r²SCAN+rVV10 predicts that hydroxyl-terminated monoclinic-phase ZrO2(001) carrying 7.5 bridging OH groups per nm², after 1.9 OH groups per nm² were each replaced by one Br (1.07 nm² cell) has an E_v of the slab's upper half relative to E_vac of -7.09 eV and a CBM of the slab's upper half vs. vacuum of -3.29 eV. HSE06//r²SCAN+rVV10 gives 4H-SiC(0001) terminated by one H per top-layer Si atom, after adsorption of 12.2 H nm⁻² (0.98 nm² cell) (remark: a rebuilt layer, which a real surface needn't reach; on the hexagonally stacked one of this polytype's two terraces; r2SCAN+rVV10 missed its lab check on level shifts) an E_v of the slab's upper half relative to E_vac of -6.24 eV and a CBM of the slab's upper half vs. vacuum of -2.61 eV.